Relaxed structures from a DFT study of interstitial H near the interface of HfO2 on Ge(001)

They can include metastable forms and reference structures, such as a clean host or a free molecule. Learned potentials proposed many of the starting structures, and made any amorphous part.

A periodic cell (Ge88H5Hf37O86, charge +1), relaxed in HSE06:
216
Lattice="11.3521 0 0 0 11.3521 0 -0.0988 -0.4446 27.7928" pbc="T T T"
Ge 11.005 8.804 0.342
Ge 0.393 2.471 0.441
Ge 5.83 7.987 0.441
Ge 3.197 5.083 0.506
Ge 8.078 5.49 0.509
Ge 2.66 0.046 0.585
Ge 8.672 0.013 0.624
Ge 5.036 3.286 0.607
Ge 9.768 7.031 1.601
Ge 7.037 9.816 1.692
Ge 4.171 1.411 1.909
Ge 1.455 4.123 1.909
Ge 4.14 6.924 1.86
Ge 1.237 9.9 1.889
Ge 10.048 1.436 1.982
Ge 6.853 4.103 2.037
Ge 11.246 5.627 3.101
Ge 2.719 8.431 3.206
Ge 8.447 8.421 3.201
Ge 5.627 11.249 3.176
Ge 8.457 2.763 3.317
Ge 2.762 2.717 3.424
Ge 5.569 5.64 3.417
Ge 11.312 11.285 3.435
Ge 1.316 6.988 4.622
Ge 4.182 9.858 4.638
Ge 7.049 1.272 4.67
Ge 9.873 4.252 4.672
Ge 7.037 7.076 4.73
Ge 9.834 9.819 4.712
Ge 1.366 1.339 4.85
Ge 4.179 4.168 4.788
Ge 5.65 2.724 6.111
Ge 2.73 5.606 6.111
Ge 8.462 5.648 6.131
Ge 11.286 8.401 6.09
Ge 5.598 8.477 6.125
Ge 8.439 11.249 6.131
Ge 11.267 2.811 6.152
Ge 2.819 11.25 6.17
Ge 9.848 1.349 7.544
Ge 7.052 4.173 7.524
Ge 4.159 7.028 7.521
Ge 1.356 9.811 7.528
Ge 4.248 1.336 7.577
Ge 1.359 4.212 7.578
Ge 9.891 7.032 7.581
Ge 7.033 9.868 7.574
Ge 11.291 -0.097 8.925
Ge 5.593 5.59 8.915
Ge 5.652 -0.075 9.013
Ge 2.81 2.78 8.963
Ge 8.47 2.792 8.979
Ge 11.303 5.614 9.007
Ge 2.752 8.412 8.98
Ge 8.486 8.48 8.992
Ge 1.367 1.324 10.312
Ge 7.029 7.016 10.303
Ge 7.079 1.366 10.411
Ge 4.204 4.212 10.425
Ge 9.927 4.17 10.421
Ge 4.188 9.835 10.363
Ge 1.333 7.037 10.464
Ge 9.919 9.891 10.464
Ge 2.765 -0.075 11.735
Ge 8.487 5.674 11.725
Ge 5.601 8.387 11.739
Ge 0.006 2.686 11.808
Ge 5.649 2.77 11.815
Ge 8.557 0.037 11.872
Ge 2.718 5.579 11.868
Ge -0.026 8.479 11.955
Ge 7.242 4.111 13.128
Ge 7.028 9.912 13.051
Ge 4.129 1.366 13.157
Ge 4.175 6.989 13.227
Ge 1.306 4.141 13.301
Ge 9.864 7.008 13.314
Ge 1.45 9.947 13.336
Ge 10.02 1.36 13.423
Ge 5.872 5.66 14.325
Ge 5.481 -0.181 14.421
Ge 10.784 5.108 14.516
Ge 8.176 8.37 14.525
Ge 9.082 3.312 14.592
Ge 3.169 8.755 14.614
Ge 2.608 2.545 14.69
O 6.765 7.225 14.723
Ge 0.249 0.102 14.922
O 4.381 9.992 15.237
H 6.301 0.491 15.544
O 1.473 1.348 15.545
H 11.24 5.388 15.936
O 5.837 5.224 16.041
O 3.531 2.843 16.128
O 2.59 8.453 16.217
O 8.027 8.821 16.241
O 8.678 3.05 16.294
O 3.029 5.625 16.372
O 10.896 10.791 16.36
O 8.484 5.955 16.722
Hf 6.605 7.118 16.868
O 0.021 7.938 17.099
O 4.957 8.035 17.242
O 4.312 0.526 17.35
Hf 1.89 6.907 17.442
O 8.092 0.54 17.538
O 5.815 3.031 17.531
Hf 7.54 4.2 17.533
Hf 4.016 4.397 17.538
O 2.088 10.651 17.546
Hf 4.014 9.776 17.575
Hf 2.431 1.313 17.723
Hf 6.188 1.091 17.932
O 0.33 5.656 17.905
O 2.252 3.323 18.149
Hf 0.279 9.744 18.061
Hf 8.183 9.854 18.126
Hf 9.902 6.755 18.215
O 6.123 10.275 18.166
O 5.938 5.608 18.399
O 7.638 7.746 18.524
O 0.512 1.186 18.618
Hf 9.743 1.598 18.587
O 2.872 5.666 18.918
O 1.956 8.343 18.889
O 9.861 10.939 18.913
O 8.124 2.801 19.022
O 10.566 3.514 18.966
O 8.434 5.3 19.016
O 9.882 8.657 18.962
Hf 0.999 4.336 19.315
O 3.976 9.896 19.598
O 5.796 0.955 19.849
O 2.89 1.125 19.788
O 4.286 3.728 19.916
Hf 6.878 6.477 19.94
O 7.758 10.093 20.104
O 0.625 10.188 20.078
O 10.425 6.125 20.162
Hf 9.271 4.119 20.495
O 5.953 8.143 20.536
Hf 5.768 10.221 20.567
Hf 0.975 0.868 20.658
O 10.132 1.595 20.67
Hf 2.433 9.072 20.765
Hf 4.461 2.039 20.891
O 1.288 2.888 20.878
Hf 3.507 5.393 20.902
Hf 9.602 10.138 20.912
O 1.425 5.412 21.08
O 3.407 7.329 21.322
O 7.997 5.537 21.366
O 5.486 5.767 21.469
O 9.509 8.404 21.934
O 8.206 3.064 22.011
O 10.618 4.348 22.035
Hf 11.066 6.564 22.049
O 2.005 10.848 22.024
O 4.163 9.513 22.054
O 8.353 0.037 22.248
O 5.441 0.274 22.214
O 0.905 8.289 22.162
O 10.852 -0.2 22.288
Hf 5.18 7.76 22.414
O 3.281 1.764 22.521
O 5.421 3.159 22.48
Hf 9.594 1.677 22.73
Hf 1.155 3.866 22.68
Hf 6.868 4.5 22.655
O 6.767 9.182 22.729
O 3.212 4.51 22.751
Hf 3.648 -0.18 23.3
O 0.256 2.084 23.41
Hf 0.58 9.852 23.442
O 9.653 6.37 23.542
O 6.727 6.697 23.457
O 0.977 5.742 23.64
Hf 6.854 -0.268 23.713
Hf 8.419 8.088 23.705
Hf 4.05 2.974 24.058
O 4.337 7.174 24.269
O 2.389 9.871 24.346
O 10.296 9.052 24.435
O 8.809 0.815 24.52
O 9.335 3.238 24.474
O 2.064 3.501 24.632
O 5.012 10.269 24.565
O 6.318 1.641 24.693
O 7.159 4.448 24.681
O 3.159 1.228 24.927
Hf 2.619 5.787 24.896
O 7.913 9.731 24.922
O 0.124 -0.082 25.056
O 4.565 4.724 25.128
Hf 1.164 1.698 25.226
Hf 9.311 5.214 25.166
Hf 6.053 6.203 25.331
O 8.089 6.829 25.527
Hf 7.922 2.373 25.594
Hf 3.689 8.903 25.587
Hf 9.617 10.598 25.572
O 2.29 7.514 25.754
O 10.763 5.577 26.405
O 5.282 7.822 26.547
O -0.092 2.511 26.603
H 0.247 5.173 26.658
O 2.34 5.038 26.794
H 0.206 7.978 26.811
O 8.369 0.567 26.947
O 8.388 4.012 26.918
H 5.487 2.391 27.023
O 3.404 9.957 27.242
O 1.524 0.839 27.535
O 9.783 9.768 27.538
O 6.594 6.026 27.607

A periodic cell (Ge88H5Hf37O86, net moment 1 μB), relaxed in HSE06:
216
Lattice="11.3521 0 0 0 11.3521 0 -0.0988 -0.4446 27.7928" pbc="T T T"
H 0.517 5.412 0.385
Ge 0.335 2.441 0.456
Ge 8.201 5.545 0.528
Ge 5.895 7.968 0.486
Ge 11.063 8.802 0.457
Ge 2.689 0.07 0.593
Ge 3.4 5.033 0.584
Ge 5.159 3.236 0.68
Ge 8.77 11.333 0.657
Ge 1.193 4.494 1.463
Ge 9.813 7.062 1.738
Ge 7.08 9.822 1.713
Ge 4.21 1.395 1.943
Ge 4.24 6.914 1.941
Ge 6.972 4.129 2.049
Ge 1.313 9.919 1.951
Ge 10.098 1.393 2.068
Ge 11.265 5.643 3.226
Ge 2.782 8.422 3.25
Ge 5.67 11.239 3.213
Ge 8.464 8.46 3.264
Ge 2.798 2.726 3.421
Ge 8.517 2.762 3.358
Ge 5.664 5.626 3.466
Ge 0.024 11.268 3.512
Ge 7.086 1.277 4.694
Ge 9.913 4.231 4.747
Ge 1.369 6.999 4.681
Ge 4.232 9.85 4.678
Ge 4.218 4.167 4.792
Ge 7.092 7.078 4.786
Ge 9.874 9.821 4.769
Ge 1.421 1.36 4.884
Ge 5.676 2.714 6.132
Ge 2.783 5.603 6.14
Ge 11.322 8.399 6.139
Ge 8.473 -0.094 6.166
Ge 11.311 2.799 6.206
Ge 8.502 5.643 6.183
Ge 5.635 8.467 6.168
Ge 2.866 11.247 6.2
Ge 4.284 1.331 7.604
Ge 9.879 1.344 7.583
Ge 1.404 4.211 7.604
Ge 7.072 4.171 7.551
Ge 4.194 7.023 7.557
Ge 9.93 7.025 7.621
Ge 1.387 9.816 7.559
Ge 7.069 9.866 7.598
Ge 5.619 5.584 8.947
Ge 5.681 -0.086 9.034
Ge 11.316 -0.106 8.959
Ge 2.841 2.772 8.986
Ge 8.492 2.789 9.001
Ge -0.011 5.606 9.031
Ge 2.776 8.407 9.004
Ge 8.515 8.475 9.015
Ge 1.392 1.32 10.331
Ge 7.054 7.014 10.325
Ge 7.101 1.358 10.423
Ge 4.223 4.207 10.444
Ge 9.952 4.168 10.433
Ge 4.213 9.828 10.378
Ge 1.353 7.034 10.486
Ge 9.939 9.879 10.488
Ge 2.786 -0.087 11.745
Ge 8.519 5.674 11.737
Ge 0.019 2.678 11.815
Ge 5.664 2.758 11.818
Ge 5.617 8.377 11.755
Ge 8.569 0.025 11.883
Ge 2.73 5.57 11.881
Ge -0.014 8.464 11.975
Ge 7.265 4.096 13.108
Ge 7.039 9.904 13.063
Ge 4.143 1.363 13.159
Ge 4.186 6.973 13.236
Ge 1.309 4.136 13.304
Ge 9.877 7 13.347
Ge 1.467 9.928 13.334
Ge 10.033 1.344 13.419
Ge 5.892 5.638 14.3
Ge 5.489 -0.183 14.423
Ge 10.789 5.086 14.531
Ge 8.174 8.357 14.54
Ge 9.084 3.292 14.583
Ge 3.171 8.731 14.622
Ge 2.605 2.538 14.675
O 6.761 7.211 14.695
Ge 0.258 0.08 14.904
O 4.363 10 15.21
H 6.31 0.476 15.546
O 1.466 1.339 15.51
O 5.842 5.189 16.006
H 11.236 5.337 15.959
O 3.526 2.849 16.098
O 2.575 8.445 16.216
O 7.984 8.803 16.243
O 8.639 3.019 16.27
O 2.982 5.623 16.345
O 10.884 10.768 16.323
O 8.445 5.926 16.677
Hf 6.563 7.105 16.854
O 0.003 7.888 17.006
O 4.947 8.069 17.164
O 4.303 0.535 17.327
Hf 1.809 6.888 17.415
O 8.071 0.491 17.502
O 5.752 3.015 17.504
Hf 7.458 4.169 17.471
Hf 3.955 4.389 17.533
Hf 4.005 9.803 17.544
O 2.063 10.64 17.517
Hf 2.396 1.293 17.719
O 0.233 5.626 17.912
Hf 6.187 1.089 17.955
Hf 0.234 9.69 18.03
O 2.181 3.318 18.087
Hf 9.805 6.699 18.178
Hf 8.154 9.811 18.154
O 6.088 10.278 18.177
O 5.815 5.617 18.352
Hf 9.708 1.539 18.54
O 7.57 7.704 18.524
O 0.467 1.213 18.572
O 9.832 8.61 18.783
O 2.78 5.662 18.877
O 1.851 8.316 18.877
O 9.839 10.884 18.873
O 8.007 2.708 18.972
O 10.419 3.471 18.974
O 8.286 5.249 18.972
Hf 0.878 4.246 19.271
O 3.943 9.872 19.557
O 2.855 1.114 19.744
O 5.723 0.958 19.851
O 4.221 3.759 19.854
Hf 6.753 6.43 19.933
O 0.614 10.219 20.03
O 7.723 10.184 20.127
O 10.199 6.143 20.169
Hf 9.028 4.033 20.476
O 5.954 8.158 20.523
O 10.05 1.375 20.62
Hf 5.723 10.236 20.572
Hf 0.973 0.845 20.666
Hf 2.41 9.101 20.727
O 1.23 2.869 20.811
Hf 3.38 5.437 20.83
Hf 4.406 2.085 20.873
O 1.225 5.434 20.982
Hf 9.539 10.413 20.98
O 7.799 5.422 21.343
O 3.332 7.358 21.326
O 5.337 5.783 21.476
O 10.437 3.948 21.912
Hf 10.976 6.746 21.915
O 9.532 8.586 21.893
O 4.176 9.553 22.019
O 2.017 10.836 21.981
O 8.051 3.025 22.068
O 0.89 8.321 22.095
O 5.431 0.317 22.224
O 10.916 -0.151 22.339
O 8.368 0.156 22.374
Hf 5.149 7.764 22.4
O 3.208 1.744 22.46
O 5.334 3.108 22.47
O 3.023 4.379 22.504
Hf 0.995 3.898 22.599
Hf 9.646 1.851 22.742
O 6.748 9.232 22.73
Hf 6.725 4.495 22.795
Hf 3.65 -0.127 23.284
O 0.35 2.043 23.346
O 9.555 6.45 23.351
O 6.774 6.73 23.361
Hf 0.618 9.861 23.426
O 0.689 5.752 23.49
Hf 8.389 8.212 23.631
Hf 6.799 -0.193 23.746
Hf 3.841 3.203 23.929
O 4.605 7.499 24.334
O 2.463 9.837 24.267
O 9.567 3.404 24.429
O 10.352 9.048 24.421
O 9.39 0.96 24.621
O 1.846 3.685 24.641
O 4.972 4.736 24.59
O 5.005 10.451 24.625
O 7.416 4.601 24.728
O 6.839 1.609 24.784
O 3.084 1.397 24.891
O 8.005 9.898 24.878
Hf 9.375 5.39 25.049
O 0.343 -0.184 25.114
Hf 1.102 1.707 25.188
Hf 6.112 6.319 25.266
Hf 1.494 5.744 25.398
O 8.139 7.026 25.453
Hf 3.683 8.878 25.564
Hf 9.758 10.601 25.584
Hf 8.383 2.387 25.688
O 2.183 7.544 25.702
O 11.048 5.716 26.109
O 11.06 2.311 26.606
O 5.255 7.824 26.65
O 2.838 4.967 26.758
H 0.287 7.957 26.948
O 8.541 0.547 26.996
O 8.663 4.132 26.965
H 5.529 2.407 27.057
O 3.37 9.971 27.231
O 1.556 0.904 27.612
O 6.723 6.072 27.616
O 9.872 9.738 27.594

A periodic cell (Ge88H5Hf37O86, charge -1), relaxed in HSE06:
216
Lattice="11.3521 0 0 0 11.3521 0 -0.0988 -0.4446 27.7928" pbc="T T T"
Ge 7.703 5.653 0.297
Ge 6.202 7.946 0.505
Ge 10.936 8.857 0.481
Ge 2.632 0.108 0.603
Ge 0.516 2.589 0.629
Ge 3.456 5.135 0.59
Ge 8.673 0.116 0.722
Ge 5.146 3.296 0.725
Ge 9.622 7.019 1.571
Ge 6.96 9.967 1.747
Ge 4.324 7.081 1.867
Ge 1.249 9.959 1.939
Ge 4.154 1.462 1.958
Ge 10.091 1.527 2.044
Ge 1.586 4.311 1.976
Ge 6.936 4.227 2.086
Ge 11.264 5.753 3.106
Ge 2.775 8.478 3.215
Ge 8.423 8.519 3.188
Ge 5.627 0.026 3.256
Ge 8.522 2.885 3.363
Ge -0.009 0.001 3.489
Ge 2.786 2.794 3.474
Ge 5.595 5.705 3.473
Ge 1.358 7.06 4.647
Ge 7.077 1.391 4.706
Ge 9.954 4.345 4.709
Ge 4.212 9.92 4.671
Ge 9.84 9.864 4.72
Ge 4.222 4.227 4.834
Ge 7.075 7.15 4.757
Ge 1.397 1.409 4.897
Ge 8.46 -0.037 6.134
Ge 2.758 5.662 6.135
Ge 11.315 8.468 6.104
Ge 2.854 -0.046 6.201
Ge 5.687 2.806 6.167
Ge 11.299 2.876 6.196
Ge 8.505 5.721 6.154
Ge 5.625 8.53 6.152
Ge 4.193 7.069 7.538
Ge 1.382 9.869 7.546
Ge 4.289 1.388 7.605
Ge 9.869 1.398 7.557
Ge 7.092 4.249 7.558
Ge 1.395 4.27 7.611
Ge 9.932 7.093 7.604
Ge 7.068 9.924 7.585
Ge 11.308 -0.051 8.937
Ge 5.625 5.648 8.948
Ge 5.692 -0.033 9.031
Ge 2.843 2.826 8.983
Ge 8.496 2.838 8.993
Ge -0.024 5.663 9.034
Ge 2.773 8.444 8.979
Ge 8.518 8.532 9.009
Ge 1.39 1.363 10.312
Ge 7.07 7.063 10.327
Ge 4.229 9.847 10.344
Ge 7.122 1.403 10.43
Ge 9.948 4.205 10.436
Ge 4.238 4.25 10.44
Ge 1.364 7.079 10.481
Ge 9.953 9.93 10.485
Ge 2.79 -0.078 11.685
Ge 0.031 2.72 11.811
Ge 5.671 2.789 11.819
Ge 8.506 5.697 11.75
Ge 5.636 8.424 11.751
Ge 8.597 0.067 11.899
Ge 2.742 5.61 11.877
Ge 0 8.509 11.977
Ge 4.134 1.351 13.093
Ge 7.247 4.128 13.145
Ge 7.053 9.95 13.075
Ge 4.206 7.015 13.223
Ge 1.327 4.166 13.299
Ge 9.889 7.03 13.334
Ge 1.498 9.983 13.326
Ge 10.072 1.387 13.447
Ge 5.869 5.67 14.344
Ge 5.498 -0.132 14.422
Ge 10.804 5.115 14.519
Ge 8.181 8.376 14.529
Ge 2.67 2.566 14.61
Ge 9.094 3.327 14.593
Ge 3.203 8.772 14.604
O 6.797 7.209 14.745
Ge 0.354 0.148 14.932
O 4.426 10.008 15.241
H 6.275 0.61 15.521
O 1.588 1.384 15.559
O 3.876 3.02 15.74
H 11.25 5.358 15.948
O 5.845 5.259 16.066
O 3.053 5.555 16.165
O 2.678 8.384 16.2
O 8.037 8.788 16.246
O 8.681 3.051 16.279
O 11.055 10.728 16.345
O 8.515 5.918 16.745
Hf 6.689 7.106 16.91
O 0.183 7.733 16.922
Hf 4.126 4.318 17.319
Hf 1.983 6.744 17.344
O 5.01 7.967 17.309
O 4.349 0.649 17.447
O 5.904 3.003 17.448
O 2.232 10.574 17.405
Hf 4.189 9.762 17.535
O 8.243 0.503 17.561
Hf 7.603 4.181 17.578
Hf 2.429 1.163 17.841
O 2.323 3.203 17.843
O 6.191 10.333 17.774
Hf 0.526 9.51 17.888
Hf 6.278 1.094 18
O 0.362 5.558 17.969
Hf 8.242 9.856 18.125
Hf 9.964 6.766 18.153
O 6.066 5.566 18.427
O 9.963 8.82 18.389
O 0.445 1.19 18.626
O 7.724 7.714 18.585
Hf 9.719 1.509 18.696
O 3.039 5.559 18.703
O 2.03 8.204 18.811
O 7.997 2.674 19.047
O 10.456 3.464 18.952
Hf 0.999 4.03 19.128
O 8.549 5.228 19.091
O 9.724 11.012 19.447
O 4.064 9.808 19.592
O 2.805 0.987 19.831
O 4.265 3.573 19.768
O 0.884 10.164 19.844
O 5.762 0.798 19.892
Hf 6.946 6.431 19.998
O 7.554 9.993 20.049
O 10.375 6.737 20.099
Hf 9.123 3.888 20.573
O 5.96 8.058 20.631
Hf 0.84 0.715 20.7
O 1.413 5.246 20.748
Hf 3.49 5.315 20.678
Hf 2.424 9.005 20.703
O 9.999 1.811 20.822
Hf 4.406 1.955 20.85
O 1.177 2.74 20.786
Hf 5.688 10.133 20.798
Hf 9.167 10.219 21.223
O 3.329 7.224 21.297
O 7.907 5.356 21.42
O 5.408 5.684 21.449
O 10.546 4.528 21.841
Hf 10.851 6.7 21.992
O 0.805 8.33 22.12
O 9.325 8.396 22.057
O 4.065 9.42 22.105
O 1.907 10.783 22.065
O 10.768 -0.225 22.233
O 8.152 3.013 22.241
O 5.368 0.19 22.344
O 8.153 0.116 22.354
O 5.402 2.973 22.366
O 3.108 4.208 22.351
Hf 5.072 7.605 22.446
O 3.231 1.619 22.471
Hf 1.074 3.932 22.467
Hf 6.677 4.45 22.776
O 6.681 9.193 22.799
Hf 9.558 1.708 22.878
Hf 3.557 -0.24 23.35
O 0.261 2.114 23.298
O 0.897 5.804 23.417
O 6.736 6.646 23.43
Hf 0.545 9.825 23.449
O 9.584 6.409 23.62
Hf 3.9 3.053 23.842
Hf 8.262 8.052 23.832
Hf 6.703 -0.252 23.927
O 4.957 4.665 24.353
O 4.465 7.388 24.371
O 2.319 9.79 24.406
O 1.925 3.643 24.526
O 10.262 9.089 24.489
O 8.758 0.793 24.596
O 9.533 3.145 24.616
O 7.395 4.355 24.688
O 4.913 10.335 24.705
O 6.334 1.623 24.82
O 2.991 1.288 24.877
O 7.846 9.728 25.041
O 0.047 0.032 25.054
Hf 1.107 1.772 25.144
Hf 9.291 5.192 25.19
Hf 1.559 5.688 25.355
Hf 5.944 6.154 25.357
O 8.009 6.785 25.634
Hf 9.577 10.605 25.645
Hf 7.933 2.433 25.664
Hf 3.658 8.798 25.673
O 2.146 7.477 25.854
O 11.119 5.293 26.09
H 11.217 3.778 26.62
O 0.061 2.792 26.741
O 5.323 7.765 26.689
O 2.782 4.849 26.752
H 0.143 8.067 26.938
O 8.404 0.66 27.027
O 8.565 4.09 26.987
H 5.518 2.362 27.131
O 6.09 5.142 27.095
O 3.312 10.003 27.24
O 1.456 0.923 27.56
O 9.759 9.845 27.624

A periodic cell (Ge88H5Hf37O86, charge -1), relaxed in HSE06:
216
Lattice="11.3521 0 0 0 11.3521 0 -0.0988 -0.4446 27.7928" pbc="T T T"
Ge 0.518 2.477 0.521
Ge 11.017 8.881 0.468
Ge 3.391 5.106 0.593
Ge 7.514 6.148 0.637
Ge 2.732 0.048 0.661
Ge 8.712 0.103 0.689
Ge 5.177 3.344 0.702
Ge 5.962 8.106 0.657
Ge 9.708 7.09 1.596
Ge 7.019 9.997 1.8
Ge 1.53 4.217 1.924
Ge 4.201 7.025 1.948
Ge 4.213 1.486 1.961
Ge 10.102 1.522 2.033
Ge 1.278 9.964 1.987
Ge 6.943 4.288 2.081
Ge 11.259 5.699 3.092
Ge 8.451 8.524 3.229
Ge 5.64 0.031 3.282
Ge 8.516 2.893 3.337
Ge 2.731 8.472 3.286
Ge 11.327 0.001 3.5
Ge 2.779 2.78 3.459
Ge 5.556 5.68 3.521
Ge 7.085 1.406 4.711
Ge 9.931 4.334 4.713
Ge 1.313 7.036 4.666
Ge 4.209 9.921 4.688
Ge 7.057 7.148 4.761
Ge 9.842 9.88 4.757
Ge 1.393 1.407 4.896
Ge 4.174 4.209 4.862
Ge 11.292 8.455 6.127
Ge 2.844 -0.045 6.209
Ge 8.453 -0.021 6.152
Ge 5.669 2.798 6.172
Ge 11.296 2.876 6.195
Ge 2.722 5.652 6.157
Ge 8.488 5.719 6.157
Ge 5.621 8.534 6.166
Ge 4.176 7.07 7.537
Ge 1.374 9.863 7.55
Ge 4.276 1.384 7.617
Ge 9.868 1.406 7.567
Ge 7.076 4.245 7.558
Ge 1.371 4.265 7.634
Ge 9.909 7.086 7.62
Ge 7.058 9.933 7.596
Ge 11.303 -0.052 8.94
Ge 5.609 5.647 8.944
Ge 5.678 -0.033 9.045
Ge 2.832 2.824 8.992
Ge 8.485 2.841 8.996
Ge 2.764 8.445 8.986
Ge 8.505 8.536 9.017
Ge 11.308 5.663 9.05
Ge 1.381 1.36 10.319
Ge 7.051 7.066 10.325
Ge 7.113 1.406 10.434
Ge 9.931 4.205 10.446
Ge 4.226 4.253 10.443
Ge 4.213 9.849 10.355
Ge 1.352 7.084 10.487
Ge 9.945 9.932 10.488
Ge 2.776 -0.076 11.699
Ge 8.488 5.701 11.747
Ge 0.02 2.72 11.812
Ge 5.661 2.794 11.819
Ge 5.622 8.424 11.755
Ge 8.591 0.072 11.9
Ge 2.73 5.614 11.878
Ge -0.008 8.516 11.983
Ge 4.126 1.357 13.096
Ge 7.234 4.133 13.144
Ge 7.045 9.954 13.068
Ge 4.193 7.018 13.227
Ge 1.318 4.168 13.296
Ge 9.875 7.033 13.326
Ge 1.484 9.988 13.345
Ge 10.067 1.389 13.45
Ge 5.858 5.675 14.343
Ge 5.499 -0.121 14.418
Ge 10.795 5.123 14.512
Ge 8.17 8.377 14.52
Ge 2.665 2.577 14.614
Ge 9.088 3.334 14.581
Ge 3.205 8.784 14.605
O 6.777 7.221 14.733
Ge 0.347 0.163 14.953
O 4.429 10.019 15.233
H 6.282 0.622 15.51
O 1.583 1.401 15.561
O 3.877 3.058 15.724
H 11.242 5.373 15.94
O 5.844 5.264 16.062
O 3.059 5.59 16.181
O 2.695 8.405 16.203
O 8.04 8.79 16.233
O 8.679 3.055 16.265
O 11.032 10.776 16.375
O 8.503 5.925 16.718
Hf 6.678 7.116 16.904
O 0.191 7.785 16.927
Hf 4.118 4.339 17.324
O 5.005 7.979 17.314
O 4.348 0.659 17.443
O 5.893 3.014 17.447
Hf 1.98 6.786 17.353
O 2.224 10.588 17.409
O 8.235 0.518 17.532
Hf 4.185 9.777 17.537
Hf 7.592 4.189 17.557
O 2.328 3.213 17.843
O 6.19 10.347 17.752
Hf 2.433 1.175 17.871
O 0.358 5.583 17.925
Hf 0.507 9.555 17.93
Hf 6.279 1.105 17.999
Hf 9.955 6.78 18.127
Hf 8.236 9.873 18.106
O 6.045 5.574 18.418
O 9.948 8.819 18.4
O 0.462 1.179 18.639
O 7.716 7.715 18.57
Hf 9.742 1.518 18.652
O 3 5.555 18.72
O 2.024 8.233 18.826
O 10.478 3.477 18.92
O 8.013 2.678 19.017
Hf 1.012 4.087 19.117
O 8.536 5.234 19.062
O 9.719 11.012 19.383
O 4.077 9.822 19.593
O 4.275 3.592 19.796
O 5.775 0.809 19.892
O 2.828 0.999 19.851
O 0.888 10.194 19.878
Hf 6.937 6.435 19.989
O 7.554 9.998 20.028
O 10.377 6.717 20.062
Hf 9.122 3.895 20.535
O 5.963 8.062 20.629
Hf 0.865 0.761 20.734
O 1.217 2.788 20.75
Hf 3.491 5.332 20.698
Hf 2.437 9.028 20.722
O 10.029 1.805 20.774
O 1.399 5.303 20.765
Hf 5.696 10.142 20.803
Hf 4.43 1.968 20.872
Hf 9.192 10.22 21.176
O 3.348 7.242 21.304
O 7.902 5.349 21.394
O 5.412 5.69 21.464
O 10.547 4.515 21.802
Hf 10.886 6.697 21.947
O 9.344 8.404 22.011
O 0.83 8.334 22.099
O 4.077 9.434 22.118
O 1.927 10.803 22.085
O 10.775 -0.235 22.208
O 8.138 2.998 22.18
O 8.159 0.101 22.317
O 5.37 0.206 22.344
O 5.392 3 22.402
O 3.103 4.259 22.382
O 3.236 1.651 22.479
Hf 1.066 3.946 22.456
Hf 5.093 7.615 22.456
Hf 9.578 1.705 22.812
Hf 6.704 4.447 22.78
O 6.684 9.18 22.788
O 0.296 2.076 23.194
Hf 3.564 -0.203 23.38
O 0.874 5.807 23.412
O 6.76 6.624 23.432
Hf 0.564 9.832 23.441
O 9.582 6.391 23.535
Hf 8.295 8.051 23.791
Hf 6.719 -0.26 23.91
Hf 3.872 3.091 23.867
O 4.989 4.657 24.435
O 4.549 7.419 24.406
O 2.341 9.797 24.417
O 8.831 0.771 24.548
O 9.598 3.142 24.463
O 1.874 3.665 24.517
O 10.28 9.056 24.46
O 7.452 4.328 24.7
O 4.929 10.351 24.712
O 6.385 1.587 24.807
O 2.97 1.329 24.889
O 0.075 -0.01 25.002
O 7.875 9.723 25.011
Hf 1.037 1.804 25.112
Hf 9.348 5.221 25.138
Hf 1.508 5.704 25.364
Hf 6.024 6.151 25.377
Hf 8.031 2.393 25.569
O 8.078 6.808 25.589
Hf 9.613 10.579 25.616
Hf 3.673 8.798 25.664
O 2.173 7.482 25.825
O 11.065 5.568 26.078
O -0.035 2.541 26.699
O 5.326 7.719 26.75
O 2.766 4.858 26.751
O 8.843 3.84 26.932
H 0.232 8.071 26.937
O 8.428 0.598 26.982
H 5.507 2.407 27.102
H 9.754 3.546 27.112
O 6.407 5.137 27.087
O 3.417 9.907 27.328
O 1.542 0.791 27.628
O 9.802 9.823 27.617
